Computed values

Crystal  Space group  Case  Theory  Result
MgTi2VO6  R3  -  GGA-PBE  theoretical density 4.26 g cm⁻³; E_coh 6.38 eV per atom
LiAl₃Cr₂O₈  Imm2  element: Li  r2SCAN+U  avg. E_bind of Li in the lattice 5.07 eV per atom; average potential vs. Li metal for complete Li removal 5.07 V; volume expansion on Li insertion, relative to the empty host 0.8 %; energy above the convex hull of competing phases for the host emptied of all lithium 142 meV atom⁻¹; average deinsertion voltage V_av (100% of Li removed) 5.07 V